Relaxed structures from a DFT study of one impact of a neutral 25 eV Ar atom on bare amorphous InGaZnO4; incident along the normal, aimed at a point 0.1 Å from the middle of the widest gap between the top atoms, on a line that passes 1.13 Å from O 1.8 Å below the top and 1.83 Å from Zn 2.4 Å below the top

They can include metastable forms, forms that only their symmetry keeps from distorting, and reference structures, such as a clean host or a free molecule. Many lattices were held, and may come from another functional. Learned potentials proposed many of the starting structures, and made any amorphous part.

A slab after an impact (24 Ga, 12 H, 24 In, 102 O and 24 Zn atoms), relaxed in r2SCAN with the first 40 atoms held:
186
Lattice="-10.5111 10.7511 0 -11.1469 -10.7511 0 0 0 25.4" pbc="T T F"
H -11.991 -3.848 2
H -15.499 1.301 2.038
H -4.67 1.301 2.038
H -11.673 6.903 2
H -9.315 -2.311 2.737
O -14.952 1.677 2.732
O -4.123 1.677 2.732
H -8.998 8.44 2.737
O -11.886 -3.925 2.95
O -13.108 -1.143 3.05
O -2.279 -1.143 3.05
O -11.568 6.826 2.95
H -15.204 -5.466 3.134
H -14.886 5.285 3.134
O -19.463 -2.1 3.381
O -8.634 -2.1 3.381
H -18.679 -0.605 3.561
H -7.85 -0.605 3.561
Zn -7.43 -3.63 3.902
Zn -7.112 7.121 3.902
O -15.553 -5.804 3.963
O -8.546 -5.073 4.016
Zn -15.572 3.032 4.03
Zn -4.743 3.032 4.03
O -15.235 4.947 3.963
O -8.228 5.678 4.016
Zn -10.381 -4.617 4.088
Ga -12.483 -2.461 4.071
In -13.96 0.346 4.124
In -3.131 0.346 4.124
Zn -10.063 6.134 4.088
Ga -12.165 8.29 4.071
O -18.088 -0.099 4.162
O -7.259 -0.099 4.162
O -16.59 -3.034 4.442
O -5.761 -3.034 4.442
H -12.424 -5.707 5.396
O -11.475 -5.479 5.447
H -12.106 5.044 5.396
O -11.157 5.272 5.447
O -10.921 -2.855 4.99
Ga -6.283 -1.396 5.121
O -17.174 2.69 5.104
O -10.534 7.937 5.058
Ga -17.125 -1.418 5.189
O -9.071 3.195 5.25
O -3.596 2.037 5.259
O -14.389 2.053 5.279
O -6.316 2.692 5.265
Zn -9.12 9.188 5.258
O -9.395 -7.575 5.386
O -4.795 -0.401 5.388
In -8.227 1.365 5.421
O -13.22 7.617 5.438
O -13.606 -3.089 5.452
Zn -9.477 -1.731 5.466
O -15.617 -0.429 5.459
In -19.025 1.367 5.47
In -7.764 -6.27 5.608
In -7.419 4.491 5.62
In -14.897 6.314 5.624
In -15.263 -4.409 5.658
O -1.864 -0.322 5.801
O -9.877 0.122 5.824
O -12.751 -0.344 5.855
O -20.665 0.138 6.072
O -7.621 -2.14 6.242
O -18.511 -2.055 6.308
Zn -13.819 -7.675 6.514
O -6.104 -5.375 6.615
In -15.999 1.468 6.647
O -13.557 4.95 6.644
O -13.794 -5.688 6.682
In -11.907 -3.731 6.701
In -3.457 -1.36 6.737
Ga -11.409 0.583 6.732
O -5.804 5.516 6.652
O -12.043 -8.316 6.836
In -5.311 1.444 6.835
Zn -13.562 2.985 6.75
In -14.267 -1.341 6.928
Ga -0.675 0.59 6.901
O -11.748 2.39 6.862
In -10.231 3.88 6.882
In -11.33 7.184 6.875
In -10.497 -6.947 7.04
O -7.288 0.635 7.133
O -17.952 1.079 7.223
O -8.582 5.182 7.245
O -8.959 -5.508 7.268
Zn -6.73 -3.667 7.269
O -4.807 -3.036 7.343
Zn -17.496 -3.48 7.476
O -15.566 -2.975 7.488
O -10.252 -2.532 7.512
O -4.105 2.873 7.898
Zn -8.064 -1.405 7.983
O -4.301 0.028 8.041
O -15.157 2.843 8.027
Zn -19.564 -1.652 8.082
O -15.054 0.16 8.123
O -12.798 8.273 8.071
O -10.243 8.581 8.091
O -11.502 -5.218 8.24
O -11.14 5.567 8.188
O -12.992 -2.491 8.253
O -9.391 2.483 8.312
Zn -5.037 4.56 8.346
Zn -15.867 4.584 8.369
Ga -12.863 5.023 8.4
Ga -13.242 -5.836 8.511
O -9.688 -8.323 8.621
O -11.473 0.122 8.627
O -1.329 0.259 8.698
In -9.559 -4.24 8.832
Ga -11.315 -1.719 8.844
O -7.676 -3.272 8.906
Ga -8.004 1.336 8.877
Ga -18.653 1.393 8.911
Ga -3.774 -3.204 9.001
O -7.521 7.43 9.004
O -14.71 -5.066 9.282
Ga -14.675 -3.216 9.254
O -6.334 1.86 9.315
O -12.599 3.454 9.32
In -8.264 5.439 9.27
O -14.323 5.722 9.264
Ga -11.528 9.212 9.317
O -18.941 -0.383 9.417
O -8.534 -0.374 9.43
In -3.404 1.282 9.355
O -12.895 -7.341 9.525
In -10.973 2.102 9.639
O -6.388 4.632 9.699
In -15.225 1.296 9.798
O -6.503 -5.77 9.916
O -17.248 1.969 10.012
O -10.485 -2.811 10.097
Zn -6.322 -3.908 10.162
O -16.012 -2.236 10.246
In -10.933 -7.997 10.254
O -5.008 -2.538 10.271
Zn -17.918 -2.113 10.393
O -12.775 8.04 10.471
Ga -5.972 3.052 10.661
O -4.138 2.674 10.821
O -13.523 -2.961 10.875
O -9.28 1.664 10.881
O -9.376 4.807 10.892
Zn -9.607 -0.249 10.969
O -10.626 9.726 11.004
O -3.207 -0.046 11.083
O -14.993 3.001 11.082
Ga -16.831 3.523 11.055
Ga -13.253 3.572 11.089
O -10.333 -6.154 11.159
Zn -19.852 -0.124 11.188
Ga -13.706 -7.363 11.292
Ga -3.744 -1.742 11.416
O -14.472 -0.022 11.421
O -9.55 -9.04 11.482
O -12.142 2.135 11.467
Zn -1.361 0.3 11.565
O -12.398 -8.599 11.74
Zn -11.473 -2.611 11.697
Ga -14.905 -1.796 11.673
Zn -12.645 0.359 11.801
O -19.125 -1.796 11.857
O -11.144 -0.756 11.901
O -12.536 5.098 11.879
Zn -9.637 8.198 11.98
Ga -12.681 6.979 12.063
In -8.652 3.123 12.229
O -13.355 -5.905 12.321
O -6.687 2.979 12.304
Ga -10.639 5.114 12.276
Ga -13.71 -4.067 12.482
O -10.862 6.955 12.541
O -17.623 3.661 12.648
In -9.073 -7.37 12.678
Ga -11.409 -5.706 12.687
O -3.46 -2.797 12.88
O -11.885 -3.926 12.972
O -14.962 -2.925 13.118
O -10.035 3.918 13.456
O -10.512 -6.679 13.903
